First-principles data

CoTe2 [P-3m1] / r²SCAN+rVV10 / energy per unit area required to peel a layer from the bulk 39.1 meV/Å^2 / energy per atom required to isolate a layer from the bulk 159 meV per atom / single-layer electronic density of states at the Fermi energy 0.48 per eV per atom / monolayer WF 5.21 eV / geometric thickness of one layer (without vdW radii) 2.96 Å
rhombohedral AlPdCaBa [R3m] / r²SCAN+rVV10 / energy per unit area required to peel a layer from the bulk 39.4 meV/Å^2 / energy per atom required to isolate a layer from the bulk 160 meV per atom / exfoliation energy from a more stable stacking 39.9 meV/Å^2 / single-layer electronic density of states at the Fermi energy 0.80 per eV per atom / ΔV_vac across the monolayer 0.19 eV
La6Co2Ni [P-31m] / r²SCAN+rVV10 / energy per unit area required to peel a layer from the bulk 56.8 meV/Å^2 / energy per atom required to isolate a layer from the bulk 264 meV per atom / exfoliation energy from a more stable stacking 62.2 meV/Å^2 / single-layer electronic density of states at the Fermi energy 0.91 per eV per atom / monolayer WF 2.75 eV
NiZrSnS3 [P21/m] / r²SCAN+rVV10 / energy per unit area required to peel a layer from the bulk 26.4 meV/Å^2 / energy per atom required to isolate a layer from the bulk 81 meV per atom / ionization potential (IP) of the isolated layer 4.75 eV
monoclinic KNH2SeO3 [P2_1/c] / r²SCAN+rVV10 / energy per unit area required to peel a layer from the bulk 26.3 meV/Å^2 / energy per atom required to isolate a layer from the bulk 44 meV per atom / ionization potential (IP) of the isolated layer 6.46 eV / electron affinity of an isolated layer 1.60 eV
Sc2BrCl3 [C2/m] / r²SCAN+rVV10 / energy per unit area required to peel a layer from the bulk 12.8 meV/Å^2 / energy per atom required to isolate a layer from the bulk 48 meV per atom / ionization potential (IP) of the isolated layer 4.21 eV / electron affinity of an isolated layer 3.83 eV
InICl2 [C2/m] / r²SCAN+rVV10 / energy per unit area required to peel a layer from the bulk 11.4 meV/Å^2 / energy per atom required to isolate a layer from the bulk 56 meV per atom / ionization potential (IP) of the isolated layer 7.35 eV
TiCl2F [Immm] / r²SCAN+U+rVV10 / energy per unit area required to peel a layer from the bulk 12.6 meV/Å^2 / energy per atom required to isolate a layer from the bulk 43 meV per atom / ionization potential (IP) of the isolated layer 6.79 eV / electron affinity of an isolated layer 5.04 eV
orthorhombic ZrGeSe3S [Cmc2_1] / r²SCAN+rVV10 / energy per unit area required to peel a layer from the bulk 21.4 meV/Å^2 / energy per atom required to isolate a layer from the bulk 69 meV per atom / ionization potential (IP) of the isolated layer 5.40 eV / electron affinity of an isolated layer 4.07 eV
monoclinic PaTlOBr4 [C2/m] / r²SCAN+rVV10 / energy per unit area required to peel a layer from the bulk 13.3 meV/Å^2 / energy per atom required to isolate a layer from the bulk 63 meV per atom / ionization potential (IP) of the isolated layer 7.47 eV
rhombohedral Mg3PbBr8 [R-3m] / r²SCAN+rVV10 / energy per unit area required to peel a layer from the bulk 11.0 meV/Å^2 / energy per atom required to isolate a layer from the bulk 51 meV per atom / ionization potential (IP) of the isolated layer 6.75 eV
monoclinic gold monoselenide [C2/m] / r²SCAN+rVV10 / energy per unit area required to peel a layer from the bulk 26.4 meV/Å^2 / energy per atom required to isolate a layer from the bulk 154 meV per atom / ionization potential (IP) of the isolated layer 5.98 eV
trigonal GdHBrCl [P-3m1] / r²SCAN+rVV10 / energy per unit area required to peel a layer from the bulk 13.4 meV/Å^2 / energy per atom required to isolate a layer from the bulk 42 meV per atom / ΔV_vac across the monolayer 0.04 eV / geometric thickness of one layer (without vdW radii) 3.68 Å
monoclinic MgPSeS2 [C2/m] / r²SCAN+rVV10 / energy per unit area required to peel a layer from the bulk 14.2 meV/Å^2 / energy per atom required to isolate a layer from the bulk 47 meV per atom / exfoliation energy from a more stable stacking 14.7 meV/Å^2 / ionization potential (IP) of the isolated layer 6.58 eV / electron affinity of an isolated layer 3.64 eV
WMoS4 [Amm2] / r²SCAN+rVV10 / energy per unit area required to peel a layer from the bulk 20.8 meV/Å^2 / energy per atom required to isolate a layer from the bulk 60 meV per atom / exfoliation energy from a more stable stacking 22.5 meV/Å^2
triclinic YPSe2S2 [P-1] / r²SCAN+rVV10 / energy per unit area required to peel a layer from the bulk 14.0 meV/Å^2 / energy per atom required to isolate a layer from the bulk 51 meV per atom / ionization potential (IP) of the isolated layer 6.46 eV / electron affinity of an isolated layer 4.42 eV